At the DD-r²SCAN level, the vacancy-fluorine pair (VO–FO) in monoclinic HfO2 (on the O site with 4 Hf neighbours at a mean 2.20 Å and the O site with 3 Hf neighbours at a mean 2.08 Å, net spin 0 μB at charge +1 and 1 μB at charge 0) (remark: such values missed their lab check) shows a relaxation energy in charge state +1, from the equilibrium geometry of charge state 0 of 0.90 eV, a HR factor, q = +1, starting at the q = 0 geometry of 25, an effective phonon frequency ħΩ for charge state +1 in the +1/0 configuration coordinate diagram of 29 meV, a relaxation energy in charge state 0, from the equilibrium geometry of charge state +1 of 0.82 eV, a HR factor, q = 0, starting at the q = +1 geometry of 22 and an effective phonon frequency ħΩ for charge state 0 in the +1/0 configuration coordinate diagram of 28 meV.

According to DD-r²SCAN, the antimony-gold pair (SbSi–AuSi) in diamond cubic Si (net spin 1 μB at charge +1 and 2 μB at charge 0) (remark: the spin is unsure; such values missed their lab check) has a relaxation energy in charge state +1, from the equilibrium geometry of charge state 0 of 0.10 eV, a HR factor, q = +1, starting at the q = 0 geometry of 5.9, an effective phonon frequency ħΩ for charge state +1 in the +1/0 configuration coordinate diagram of 17 meV, a relaxation energy in charge state 0, from the equilibrium geometry of charge state +1 of 0.11 eV, a HR factor, q = 0, starting at the q = +1 geometry of 6.5 and an effective phonon frequency ħΩ for charge state 0 in the +1/0 configuration coordinate diagram of 17 meV.

At the r2SCAN level, substitutional tungsten on the indium site (WIn) in monoclinic InGaZnO4 (P2/m) (with its cations ordered, on the In site with 6 O neighbours at a mean 2.19 Å, net spin 0 μB at charge +3 and 1 μB at charge +2) (remark: such values missed their lab check) shows a relaxation energy in charge state +3, from the equilibrium geometry of charge state +2 of 0.94 eV, a HR factor, q = +3, starting at the q = +2 geometry of 45, an effective phonon frequency ħΩ for charge state +3 in the +3/+2 configuration coordinate diagram of 17 meV and an effective phonon frequency ħΩ for charge state +2 in the +3/+2 configuration coordinate diagram of 16 meV.

At the DD-r²SCAN level, an interstitial titanium atom (Ti_i) in wurtzite GaN (P63mc) (net spin 1 μB at charge +3 and 2 μB at charge +2) (remark: such values missed their lab check) shows a relaxation energy in charge state +3, from the equilibrium geometry of charge state +2 of 0.83 eV and a relaxation energy in charge state +2, from the equilibrium geometry of charge state +3 of 1.09 eV.

According to r2SCAN, substitutional tellurium on the oxygen site (TeO) in β-Ga2O3 (C2/m) (on the O site with 3 Ga neighbours at a mean 1.91 Å, net spin 0 μB at charge +2 and 1 μB at charge +1) (remark: a lower electronic state was found; one charge is never the lowest (negative U); such values missed their lab check) has a relaxation energy in charge state +2, from the equilibrium geometry of charge state +1 of 1.44 eV, a HR factor, q = +2, starting at the q = +1 geometry of 34, an effective phonon frequency ħΩ for charge state +2 in the +2/+1 configuration coordinate diagram of 38 meV and an effective phonon frequency ħΩ for charge state +1 in the +2/+1 configuration coordinate diagram of 31 meV.

At the HSE06 level, interstitial Ti in beta-Si3N4 (P63/m) (net spin 1 μB at charge -1 and 0 μB at charge -2) (remark: one charge is never the lowest (negative U); a lower electronic state was found; such values missed their lab check) shows a relaxation energy in charge state -1, from the equilibrium geometry of charge state -2 of 1.19 eV, a HR factor, q = -1, starting at the q = -2 geometry of 24, an effective phonon frequency ħΩ for charge state -1 in the -1/-2 configuration coordinate diagram of 43 meV, a relaxation energy in charge state -2, from the equilibrium geometry of charge state -1 of 1.03 eV, a HR factor, q = -2, starting at the q = -1 geometry of 20 and an effective phonon frequency ħΩ for charge state -2 in the -1/-2 configuration coordinate diagram of 45 meV.

At the r2SCAN level, Ru on Al's site in wurtzite AlN (P63mc) (net spin 2 μB at charge -1 and 3 μB at charge -2) (remark: the spin is unsure; a lower electronic state was found; such values missed their lab check) shows a relaxation energy in charge state -1, from the equilibrium geometry of charge state -2 of 0.97 eV, a HR factor, q = -1, starting at the q = -2 geometry of 48, an effective phonon frequency ħΩ for charge state -1 in the -1/-2 configuration coordinate diagram of 17 meV, a relaxation energy in charge state -2, from the equilibrium geometry of charge state -1 of 1.03 eV, a HR factor, q = -2, starting at the q = -1 geometry of 47 and an effective phonon frequency ħΩ for charge state -2 in the -1/-2 configuration coordinate diagram of 18 meV.

According to DD-r²SCAN, the vacancy-hafnium pair (VO–HfSi) in alpha-quartz SiO2 (net spin 0 μB at charge 0 and 1 μB at charge -1) (remark: the same atoms are lower as another defect; such values missed their lab check) has a relaxation energy in charge state 0, from the equilibrium geometry of charge state -1 of 1.10 eV, a HR factor, q = 0, starting at the q = -1 geometry of 25, an effective phonon frequency ħΩ for charge state 0 in the 0/-1 configuration coordinate diagram of 34 meV, a relaxation energy in charge state -1, from the equilibrium geometry of charge state 0 of 1.08 eV, a HR factor, q = -1, starting at the q = 0 geometry of 24 and an effective phonon frequency ħΩ for charge state -1 in the 0/-1 configuration coordinate diagram of 35 meV.